Task: estimate the LAK on r2SCAN geometries result for a Ga atom (bonded to 4 O; 2.78 Å from the defect) at interstitial H (charge -1; as a hydroxyl; nearest metals Ga at 2.2 Å, Ga at 2.3 Å, Ga at 2.6 Å, Zn at 2.7 Å and Ga at 2.8 Å) in amorphous InGaZnO4 generated with a cooling rate of 270 K/ps (remark: such values missed their lab check; a learned potential made the glass; metals trap two of the electrons, and in HSE06 such forms are almost never as stable as charge +1; includes a lasting rearrangement of the glass).
Answer: quadrupole interaction constant C_Q of the ⁷¹Ga nucleus 27.5 MHz